{"compound": "Ag2GaInS6Zn2", "space_group": "P1, No. 1", "method": "PBEsol", "effective mass of electrons [m₀]": 0.13}
{"compound": "Sn2PtS6", "space_group": "C2/m", "system": "sheet, 1 layer", "method": "rVV10", "effective mass of electrons [m₀]": 0.78}